Calculations on a Si substitutional on Sb (Si_Sb) in cubic Y4Sb3 (yttrium antimonide) in I-43d (on 1 of 12 sublattice sites) with OFR2 yield a density of states within about 0.4 eV of the Fermi level of 0.895 states/eV per atom.
Calculations on a neutral Gd vacancy in GdNi2 in Fd-3m (24-atom cell) with DFT (PBEsol) yield a density of states within about 0.4 eV of the Fermi level of 0.824 states/eV per atom, a spin polarisation near the Fermi level of 4.44 %, a net spin moment of the cell of 49.4 μB and a largest spin moment on one atom of 6.992 μB.
Calculations on orthorhombic intermetallic Ca2AlGa7 in C222 with HSE06 hybrid DFT yield a density of states within about 0.4 eV of the Fermi level of 0.198 states/eV per atom.
Calculations on a P substitutional on S (P_S) (site 2 of 6) in trigonal Mo3SnS6Se2 in P3m1 (on 1 of 18 sublattice sites) with rVV10 yield a density of states within about 0.4 eV of the Fermi level of 0.146 states/eV per atom.
With r2SCAN meta-GGA, we obtain for hexagonal Mn5FeGe3 (manganese iron germanide) in P63/mcm a density of states within about 0.4 eV of the Fermi level of 0.546 states/eV per atom, a spin polarisation near the Fermi level of -35.96 % and a largest spin moment on one atom of 3.539 μB.
Calculations on cubic lutetium dodecaboride in Fm-3m with HSE06 hybrid DFT yield a density of states within about 0.4 eV of the Fermi level of 0.065 states/eV per atom.
Calculations on neutral Ta on the Nb site (Ta_Nb) in monoclinic TaNb4Si3 (tantalum niobium silicide) in C2/c (32-atom simulation cell) with vdW-DF-cx yield a density of states within about 0.4 eV of the Fermi level of 0.555 states/eV per atom.
Calculations on a neutral vacant Mg site (Va_Mg) in tetragonal intermetallic MgRh4Zn2In in P4/mmm (32-atom simulation cell) with r²SCAN+D3(BJ)-ATM (remark: doubtful) yield a density of states within about 0.4 eV of the Fermi level of 0.591 states/eV per atom.
With HSE06 hybrid DFT, we obtain for Zn substituting for Pd in Sr2Pd2Ag in P4/mbm (1 in 12) a density of states within about 0.4 eV of the Fermi level of 0.369 states/eV per atom.
With r²SCAN+SOC, we obtain for trigonal Sc3GeS2 in P-3m1 a density of states within about 0.4 eV of the Fermi level of 0.386 states/eV per atom.
With HISS, we obtain for orthorhombic intermetallic YZr5Zn6 in Immm a density of states within about 0.4 eV of the Fermi level of 0.431 states/eV per atom.
With r2SCAN meta-GGA, we obtain for monoclinic Ru10SiGe in C2/m a density of states within about 0.4 eV of the Fermi level of 1.016 states/eV per atom and an energy of mixing from Ru5Ge and Ru5Si in the Cmmm structure of 1.705 meV/atom.
With BEEF-vdW, we obtain for a Hg substitutional on Al (Hg_Al) (3-fold site) in rhombohedral Ga2Al2N3P in R3m (on 1 of 8 sublattice sites) a density of states within about 0.4 eV of the Fermi level of 0.051 states/eV per atom.
With r²SCAN+SOC, we obtain for a neutral vacant Rh site (Va_Rh) (site 1 of 4) in tetragonal intermetallic Ti2Rh9Cu in P4/mmm (48-atom simulation cell) a density of states within about 0.4 eV of the Fermi level of 0.908 states/eV per atom.
With r²SCAN+SOC, we obtain for trigonal TaRhP (tantalum rhodium phosphide) in P31m (remark: doubtful: the average over energy may be far from the value at the Fermi level itself, and can even change the other way) a density of states within about 0.4 eV of the Fermi level of 0.482 states/eV per atom.
Calculations on Al substituting for Fe (site 2 of 3) in FeGa in R-3m (1 in 13) with r2SCAN meta-GGA yield a density of states within about 0.4 eV of the Fermi level of 0.426 states/eV per atom, a spin polarisation near the Fermi level of -58.00 %, a net spin moment of the cell of 25.85 μB and a largest spin moment on one atom of 2.608 μB.
Calculations on a neutral vacant Al site (Va_Al) in tetragonal intermetallic CoPtNi2Al4 in I4/mmm (32-atom simulation cell) with DFT (PBEsol) yield a density of states within about 0.4 eV of the Fermi level of 0.493 states/eV per atom, a spin polarisation near the Fermi level of -5.99 %, a net spin moment of the cell of 3.124 μB and a largest spin moment on one atom of 0.731 μB.
Calculations on trigonal intermetallic Mg3IrCu2 in P-3m1 with r2SCAN meta-GGA yield a density of states within about 0.4 eV of the Fermi level of 0.299 states/eV per atom.
With r2SCAN meta-GGA, we obtain for a Ge substitutional on Si (Ge_Si) in cubic TaMn2Si (tantalum manganese silicide) in Fm-3m (on 1 of 8 sublattice sites) a density of states within about 0.4 eV of the Fermi level of 0.624 states/eV per atom, a spin polarisation near the Fermi level of -88.71 %, a net spin moment of the cell of 7.999 μB and a largest spin moment on one atom of 0.700 μB.
With DFT (PBEsol), we obtain for a Co substitutional on Ni (Co_Ni) (site 3 of 7) in orthorhombic intermetallic Pt3Ni7 in Pmm2 (on 1 of 28 sublattice sites) a density of states within about 0.4 eV of the Fermi level of 1.479 states/eV per atom, a spin polarisation near the Fermi level of -48.54 %, a net spin moment of the cell of 22.18 μB and a largest spin moment on one atom of 1.876 μB.
Calculations on W substituting for Ti in Ti2NbTa2C5 in R-3m (1 in 8) with DFT (PBEsol) yield a density of states within about 0.4 eV of the Fermi level of 0.311 states/eV per atom.
With HSE06 hybrid DFT, we obtain for a neutral vacant La site (Va_La) in tetragonal SrLa2AlO (strontium lanthanum aluminum oxide) in P4/mmm (30-atom simulation cell) a density of states within about 0.4 eV of the Fermi level of 0.374 states/eV per atom.
Calculations on P substituting for N in Ta5MoN6 in P-6 (16.7% P) with optB88-vdW yield a density of states within about 0.4 eV of the Fermi level of 0.322 states/eV per atom.
Calculations on neutral Al on the Co site (Al_Co) (site 2 of 2) in hexagonal intermetallic TaCo6Al in P-6m2 (24-atom simulation cell) with HSE06 hybrid DFT yield a density of states within about 0.4 eV of the Fermi level of 0.264 states/eV per atom, a spin polarisation near the Fermi level of -8.08 %, a net spin moment of the cell of 23.05 μB and a largest spin moment on one atom of 1.737 μB.